First-principles data

Q: What does DFT-PBEsol give for Co replacing Zn (Co_{Zn}) in wurtzite ZnO (neutral charge state, spin magnetic moment 3 μB)?
A: The Co–O distance to the 4 nearest O neighbors is 1.96 Å.